When monoclinic Nb4C3O2 (Cm, No. 8) is calculated with r2SCAN meta-GGA, the shear modulus μ is 130 GPa and the modulus of elasticity is 322 GPa. We ran linear response in r2SCAN on rhombohedral Y2Rh3Cu (R-3m, No. 166) (spin-orbit: if heavy) and found that its electron-phonon mass enhancement parameter λ at the r2SCAN level, after any spin-orbit coupling correction is 0.39. When orthorhombic Cr9C7N2 (Immm, No. 71) is calculated with r2SCAN meta-GGA, the density is 6.03 g/cm³, the energy above the convex hull of competing phases is 131 meV/atom, the cohesive energy per atom is 5.30 eV per atom and the total density of states (TDOS) at EF is 0.31 per eV per atom. We ran Boltzmann equation in r2SCAN on orthorhombic BeSiP2 (Pca21, No. 29) (temperature: 300) and found that its orientationally averaged κ_lat at room temperature from r2SCAN is 92.0 W/mK, its smallest eigenvalue of the κL tensor at room temperature (r2SCAN-BTE) is 82.02 W/mK, its κL anisotropy (max/min) at room temperature from the r²SCAN phonon BTE is 1.22, its ⟨Γ/ω⟩ (phonon BTE, r2SCAN, 300 K) is 0.24 % and its fraction of the phonon thermal conductivity carried by interband tunneling at room temperature (r2SCAN BTE) is 0.32 %. When orthorhombic La2HfO2N2 (Pbam, No. 55) is calculated with HSE06 hybrid DFT, the highest Γ-point phonon frequency without LO–TO splitting (HSE06) is 654 1/cm. When cubic Ta4W3Sn (Im-3m, No. 229) is calculated with r2SCAN+rVV10, the bulk modulus K is 244 GPa. We ran r2SCAN+rVV10 on orthorhombic Sb2OS2 (Pnma, No. 62) and found that its density is 4.80 g/cm³, its energy above the convex hull of competing phases is 18 meV/atom and its cohesive energy per atom is 3.60 eV per atom. Measurements on Sb2OS2 (kermesite, P-1) find a density of 4.68 g/cm³. When monoclinic Ca3Rh (C2/m, No. 12) is calculated with vdW-DF-cx, the net magnetic moment μ is 0.0 μB/atom. We ran r2SCAN+rVV10 on hexagonal TaC (P63/mmc, No. 194) and found that its net magnetic moment μ is 0.0 μB/atom. When cubic NH4Br (P-43m, No. 215) is calculated with rev-vdW-DF2, the density is 2.53 g/cm³ and the energy above the convex hull of competing phases is -87 meV/atom. In experiments on NH4Br (solid, Pm-3m), the density is 2.4314 g/cm³ (300 K, cubic). We ran r2SCAN+rVV10 on SmHgW2O8 (P-1) and found that its density is 6.68 g/cm³. When rhombohedral Pb2ScSbO6 (R3, No. 146) (gap: HSE06, wavelength: 193, period: 100, width: 30, height: 150) is calculated with r2SCAN with the gap of HSE06, with independent particles, the n_film(193 nm) is 2.18 and the optical constant k of the film at 193 nm is 1.27.